According to DFT (PBEsol), substitutional nickel on the indium site (6-fold site) in tetragonal In<sub>3</sub>S<sub>4</sub> (I4<sub>1</sub>/amd) (1 of 12 replaced) (remark: doubtful) has a M<sub>tot</sub> per cell of 0.173 μ_B and a largest atomic spin magnetic moment of 0.133 μ_B.

According to DFT (PBEsol), monoclinic FeBa<sub>2</sub>Se (P2<sub>1</sub>/m) has a cell volume per atom of 34.1 Å³ per atom.